First-principles data

[r2SCAN+rVV10 with HSE06 band edges] monolayer α-In2Se3 (tetrahedral In down) on MoSi2(110) (remark: the sheet didn't stay whole; this method failed a lab check: a barrier's change between two contacts, against spectra): electron barrier = 0.255 eV, hole barrier = 1.28 eV
[r2SCAN+rVV10] Ni(001) on top of quartz-structured SiO2(0001) (remark: this method failed a lab check: a work of adhesion's change between two substrates): work of separation = 0.350 J/m², work of adhesion (at most twice the metal's surface energy) = 0.348 J/m², contact angle = 152 degrees [lab value: Ni on SiO2: work of adhesion 1.02 J/m² (liquid metal, sessile drop)]
[r2SCAN+rVV10 with HSE06 band edges] TiO2(100) [P4_2/mnm] grown on PbCl2(001), fit 3: valence offset (film less substrate) = -0.390 eV, conduction offset (film less substrate) = -1.27 eV
[r2SCAN+rVV10] P4/nmm BiOCl(001) on R-3m NaYS2(10-14): work of separation = 0.610 J/m², shortest distance across = 2.72 Å, interface dipole = 0.249 eV
[HSE06 with spin–orbit coupling] In0.125Ga0.875As0.625Sb0.375/In0.3125Al0.6875As0.5Sb0.5 heterostructure grown on InP(001): electron barrier from the first layer into the second = 0.674 eV, hole barrier from the first layer into the second = 0.124 eV, computed first layer's gap = 0.596 eV, computed second layer's gap = 1.39 eV
[r²SCAN] Ca3Hf3MgO12Zr in R3, No. 146: volume = 13.0 Å³ per atom
[r2SCAN+rVV10 with HSE06 band edges] PbI2(0001) [4H polytype] grown on rhombohedral Al2O3(0001): valence offset (film less substrate) = -0.140 eV, conduction offset (film less substrate) = -6.14 eV
[r2SCAN+rVV10 with HSE06 band edges] hexagonal MoS2(0001) grown on PtS(112): valence offset (film less substrate) = -0.162 eV, conduction offset (film less substrate) = -0.282 eV